Simulation summary

| compound | case | functional | remark | result |
|---|---|---|---|---|
| amorphous phase of In-Ga-Zn-O with 5:1:6 cation stoichiometry | O atom (bonded to 2 In and 1 Zn; 3.83 Å from the defect) at interstitial H (charge +1; as a hydroxyl; nearest metals In at 2.5 Å, In at 2.6 Å, In at 2.7 Å, Ga at 2.7 Å and Zn at 3.0 Å) | r²SCAN | such values missed their lab check; a learned potential made the glass | nuclear quadrupole coupling constant C_Q of ¹⁷O 3.41 MHz; EFG tensor asymmetry 0.65 |
| indium gallium oxide (amorphous, 3 In per 1 Ga) | O atom (bonded to 1 In and 3 Ga at 1.89 to 2.16 Å), melt-quench model no. 5, without defects | r2SCAN with semicore states | such values missed their lab check; a learned potential made the glass | nuclear quadrupole coupling constant C_Q of ¹⁷O 2.37 MHz |
| amorphous phase of In-Ga-Zn-O with 1:4:1 cation stoichiometry | O atom (bonded to 1 In, 1 Ga and 1 Zn; 3.66 Å from the defect) at an O vacancy holding one H (charge +1; as H on metal; the missing O was bonded to 1 In, 1 Ga and 1 Zn; nearest metals Ga at 1.9 Å, In at 2.1 Å, Zn at 2.2 Å, Ga at 3.5 Å and Zn at 3.6 Å) | HSE06 on r2SCAN geometries | such values missed their lab check; a learned potential made the glass | nuclear quadrupole coupling constant C_Q of ¹⁷O 4.79 MHz |
| amorphous In-Ga oxide (In:Ga = 1:5) | O atom (bonded to 2 In and 1 Ga; to 2 In and 2 Ga without the defect; 2.38 Å from the defect) at an O vacancy holding one H (charge +1; as H on metal; the missing O was bonded to 3 Ga; nearest metals Ga at 2.0 Å, Ga at 2.1 Å, Ga at 2.2 Å, In at 3.5 Å and In at 3.7 Å) | HSE06 on r2SCAN geometries | such values missed their lab check; a learned potential made the glass | nuclear quadrupole coupling constant C_Q of ¹⁷O -5.62 MHz |
| gallium zinc oxide (amorphous, 1 Ga per 2 Zn) | O atom (bonded to 1 Ga and 3 Zn; to 1 Ga and 2 Zn without the defect; 3.96 Å from the defect) at interstitial H (charge -1; as a hydroxyl; nearest metals Zn at 2.2 Å, Zn at 2.4 Å, Zn at 2.5 Å, Zn at 2.6 Å and Zn at 2.7 Å) | HSE06 on r2SCAN geometries | such values missed their lab check; a learned potential made the glass; metals trap two of the electrons, and in HSE06 such forms are almost never as stable as charge +1; includes a lasting rearrangement of the glass | nuclear quadrupole coupling constant C_Q of ¹⁷O -3.40 MHz |
| amorphous phase of InGaZnO4 (270 K/ps quench) | O atom (bonded to 3 In and 1 Ga; 3.32 Å from the defect) at an O vacancy (charge +2; the missing O was bonded to 1 In, 1 Ga and 1 Zn; nearest metals Zn at 1.9 Å, In at 2.2 Å, Zn at 2.5 Å, Ga at 3.1 Å and Zn at 3.4 Å) | HSE06 on r2SCAN geometries | such values missed their lab check; a learned potential made the glass; includes a lasting rearrangement of the glass | nuclear quadrupole coupling constant C_Q of ¹⁷O 2.30 MHz |
| amorphous phase of In-Ga-Zn-O with 3:2:1 cation stoichiometry | O atom (bonded to 2 In and 2 Ga at 1.88 to 2.39 Å), melt-quench model no. 4, without defects | r2SCAN with semicore states | such values missed their lab check; a learned potential made the glass | nuclear quadrupole coupling constant C_Q of ¹⁷O -2.39 MHz |
| amorphous In-Ga oxide (In:Ga = 1:1) | O atom (bonded to 1 In and 2 Ga; 3.57 Å from the defect) at interstitial H (charge -1; as a hydroxyl; nearest metals In at 2.4 Å, Ga at 2.4 Å, Ga at 2.5 Å, Ga at 2.8 Å and Ga at 3.1 Å) | LAK on r2SCAN geometries | such values missed their lab check; a learned potential made the glass; it may ionize in a larger cell; metals trap two of the electrons, and in HSE06 such forms are almost never as stable as charge +1 | nuclear quadrupole coupling constant C_Q of ¹⁷O 4.76 MHz |
| indium gallium oxide (amorphous, 2 In per 1 Ga) | O atom (bonded to 2 In and 2 Ga at 1.95 to 2.37 Å), melt-quench model no. 4, without defects | r2SCAN with semicore states | such values missed their lab check; a learned potential made the glass | nuclear quadrupole coupling constant C_Q of ¹⁷O -2.24 MHz |
| amorphous phase of In-Ga-Zn-O with 2:1:3 cation stoichiometry | O atom (bonded to 1 In and 3 Zn at 1.93 to 2.12 Å), melt-quench model no. 6, without defects | LAK on r2SCAN geometries | such values missed their lab check; a learned potential made the glass | nuclear quadrupole coupling constant C_Q of ¹⁷O 1.01 MHz |
| indium zinc oxide (amorphous, 5 In per 1 Zn) | O atom (bonded to 1 In and 3 Zn; 3.18 Å from the defect) at an O vacancy holding one H (charge +1; as H on metal; the missing O was bonded to 2 In and 1 Zn; nearest metals Zn at 1.9 Å, In at 2.2 Å, In at 2.6 Å, Zn at 2.7 Å and In at 3.3 Å) | r²SCAN | such values missed their lab check; a learned potential made the glass; includes a lasting rearrangement of the glass | nuclear quadrupole coupling constant C_Q of ¹⁷O 0.44 MHz; EFG tensor asymmetry 0.48 |
| amorphous In-Ga-Zn oxide (In:Ga:Zn = 3:1:1) | O atom (bonded to 3 In; 3.56 Å from the defect) at an O vacancy holding one H (charge -1; as H on metal; the missing O was bonded to 3 In and 1 Ga; nearest metals Ga at 1.6 Å, In at 1.8 Å, In at 2.3 Å, In at 2.7 Å and In at 3.4 Å) | r²SCAN | such values missed their lab check; a learned potential made the glass; metals trap two of the electrons, and in HSE06 such forms are almost never as stable as charge +1 | nuclear quadrupole coupling constant C_Q of ¹⁷O 4.75 MHz; EFG tensor asymmetry 0.30 |
| amorphous In-Ga oxide (In:Ga = 1:2) | O atom (bonded to 2 In and 1 Ga; 2.51 Å from the defect) at interstitial H (charge +1; as a hydroxyl; nearest metals Ga at 2.3 Å, In at 2.6 Å, In at 2.6 Å, Ga at 2.7 Å and Ga at 2.7 Å) | LAK on r2SCAN geometries | such values missed their lab check; a learned potential made the glass | nuclear quadrupole coupling constant C_Q of ¹⁷O 5.03 MHz |
| amorphous phase of In-Ga-Zn-O with 2:3:1 cation stoichiometry | O atom (bonded to 3 Ga; 3.84 Å from the defect) at interstitial H (charge -1; as a hydroxyl; nearest metals Ga at 2.3 Å, Ga at 2.3 Å, Ga at 2.7 Å, In at 2.8 Å and In at 2.9 Å) | LAK on r2SCAN geometries | such values missed their lab check; a learned potential made the glass; metals trap two of the electrons, and in HSE06 such forms are almost never as stable as charge +1 | nuclear quadrupole coupling constant C_Q of ¹⁷O 5.30 MHz |
| amorphous phase of In-Ga-Zn-O with 1:3:2 cation stoichiometry | O atom (bonded to 2 In and 1 Ga; 2.71 Å from the defect) at an O vacancy holding one H (charge +1; as H on metal; the missing O was bonded to 2 Ga and 1 Zn; nearest metals Ga at 1.8 Å, Ga at 1.9 Å, Zn at 2.2 Å, Ga at 2.9 Å and Zn at 3.4 Å) | LAK on r2SCAN geometries | such values missed their lab check; a learned potential made the glass; the sign means little, as η is near 1 | nuclear quadrupole coupling constant C_Q of ¹⁷O 3.55 MHz |
| gallium zinc oxide (amorphous, 5 Ga per 1 Zn) | O atom (bonded to 3 Ga; 3.26 Å from the defect) at an O vacancy holding two H (charge 0; as two H on metals; the missing O was bonded to 3 Ga; nearest metals Ga at 1.7 Å, Ga at 1.9 Å, Ga at 2.3 Å, Ga at 3.3 Å and Ga at 3.4 Å) | HSE06 on r2SCAN geometries | such values missed their lab check; a learned potential made the glass | nuclear quadrupole coupling constant C_Q of ¹⁷O 6.64 MHz |
| amorphous Ga-Zn oxide (Ga:Zn = 2:1) | O atom (bonded to 2 Ga and 1 Zn; 2.93 Å from the defect) at interstitial H (charge -1; as H on metal; nearest metals Ga at 1.5 Å, Ga at 3.3 Å, Zn at 3.3 Å, Ga at 3.3 Å and Ga at 3.4 Å) | r²SCAN | such values missed their lab check; a learned potential made the glass; usually not the lowest form at this charge; includes a lasting rearrangement of the glass | nuclear quadrupole coupling constant C_Q of ¹⁷O 6.20 MHz; EFG tensor asymmetry 0.41 |
| amorphous phase of In-Ga-Zn-O with 2:1:2 cation stoichiometry | O atom (bonded to 3 In and 1 Zn; 3.74 Å from the defect) at an O vacancy (charge 0; the missing O was bonded to 1 In and 3 Zn; nearest metals Zn at 1.5 Å, In at 1.9 Å, Zn at 2.3 Å, Zn at 2.5 Å and Zn at 3.7 Å) | HSE06 on r2SCAN geometries | such values missed their lab check; a learned potential made the glass | nuclear quadrupole coupling constant C_Q of ¹⁷O -2.87 MHz |
| amorphous In-Zn oxide (In:Zn = 1:2) | O atom (bonded to 1 In and 3 Zn; 3.39 Å from the defect) at an O vacancy (charge 0; the missing O was bonded to 2 In and 1 Zn; nearest metals Zn at 1.6 Å, In at 1.7 Å, In at 1.8 Å, In at 3.3 Å and Zn at 3.6 Å) | LAK on r2SCAN geometries | such values missed their lab check; a learned potential made the glass | nuclear quadrupole coupling constant C_Q of ¹⁷O 2.95 MHz |
| indium zinc oxide (amorphous, 2 In per 1 Zn) | O atom (bonded to 4 Zn; to 1 In and 3 Zn without the defect; 2.70 Å from the defect) at interstitial H (charge -1; as a hydroxyl; nearest metals Zn at 2.4 Å, Zn at 2.6 Å, In at 2.7 Å, In at 2.8 Å and In at 2.8 Å) | HSE06 on r2SCAN geometries | such values missed their lab check; a learned potential made the glass; it may ionize in a larger cell; metals trap two of the electrons, and in HSE06 such forms are almost never as stable as charge +1 | nuclear quadrupole coupling constant C_Q of ¹⁷O -2.39 MHz |
| amorphous phase of In-Ga-Zn-O with 1:1:2 cation stoichiometry | O atom (bonded to 1 In and 3 Zn at 2.01 to 2.13 Å), melt-quench model no. 7, without defects | LAK on r2SCAN geometries | such values missed their lab check; a learned potential made the glass | nuclear quadrupole coupling constant C_Q of ¹⁷O -1.78 MHz |
| indium zinc oxide (amorphous, 1 In per 1 Zn) | O atom (bonded to 2 In and 1 Zn; 3.62 Å from the defect) at an O vacancy holding one H (charge -1; as H on metal; the missing O was bonded to 3 In; nearest metals In at 2.1 Å, In at 2.2 Å, In at 2.3 Å, Zn at 3.1 Å and Zn at 3.2 Å) | r²SCAN | such values missed their lab check; a learned potential made the glass; it may ionize in a larger cell; metals trap two of the electrons, and in HSE06 such forms are almost never as stable as charge +1 | nuclear quadrupole coupling constant C_Q of ¹⁷O 3.58 MHz; EFG tensor asymmetry 0.59 |
| indium zinc oxide (amorphous, 1 In per 5 Zn) | O atom (bonded to 2 In and 2 Zn; 3.83 Å from the defect) at interstitial H (charge +1; as a hydroxyl; nearest metals Zn at 2.2 Å, Zn at 2.4 Å, Zn at 2.4 Å, Zn at 2.7 Å and In at 2.7 Å) | HSE06 on r2SCAN geometries | such values missed their lab check; a learned potential made the glass; includes a lasting rearrangement of the glass | nuclear quadrupole coupling constant C_Q of ¹⁷O -3.01 MHz |
| amorphous phase of In-Ga-Zn-O with 10:1:1 cation stoichiometry | O atom (bonded to 3 In and 1 Zn; 2.68 Å from the defect) at interstitial H (charge -1; as H on metal; nearest metals In at 1.9 Å, In at 2.2 Å, Ga at 2.9 Å, Zn at 2.9 Å and In at 3.1 Å) | r²SCAN | such values missed their lab check; a learned potential made the glass; usually not the lowest form at this charge | nuclear quadrupole coupling constant C_Q of ¹⁷O 3.62 MHz; EFG tensor asymmetry 0.27 |